Simulation summary

r²SCAN run on wurtzite AlN in P63mc, B on N's site, charge +4, B relaxed off the site, like an interstitial beside a vacancy finished: B displacement from the ideal lattice site = 1.87 Å
r²SCAN run on ZnInGaO4 in R3m, B on Zn's site, ordered model, charge +1 finished: B displacement from the ideal lattice site = 0.07 Å
r²SCAN run on cubic aluminum antimonide, point defect B_Sb, charge state -2 finished: B displacement from the ideal lattice site = 0.00 Å
r²SCAN run on bixbyite In2O3 in Ia-3, B on In's site, C2-symmetric In site, neutral, B relaxed off the site, like an interstitial beside a vacancy finished: B displacement from the ideal lattice site = 1.03 Å
r²SCAN run on cubic diamond (carbon), point defect B_C, charge state -1 finished: B displacement from the ideal lattice site = 0.00 Å